First-principles data

NbCo3Al2 [P4/mmm], Cd substituting for Al, 1 in 8 by DFT (r2SCAN) => length of lattice vector a 2.807 Å, lattice parameter c 9.462 Å, ⟨d_NN⟩ (dopant site, 8-fold coordination) 2.545 Å, ΔV_atom/V_atom 2.463 %
W2V5Ti [I4/mmm], Sc on the Ti site, 1 out of 4 by hybrid DFT (HSE06) (remark: doubtful: it includes the strain energy of another functional's geometry) => substitution energy 1.17 eV
ZnIr2Y3Mg3 [P31m], Zr on the Y site, 1 out of 9 by PET-OMat-S (machine-learned potential) => substitution energy 0.37 eV
ZnCd3Se2Te2 [Pmm2], neutral Cd on the Te site (next to 4 Cd), 32-atom supercell by LC-ωPBE => theoretical width of the largest electronic gap close to E_F 4.716 eV, theoretical ε(lowest unoccupied) − ε(highest occupied) 4.716 eV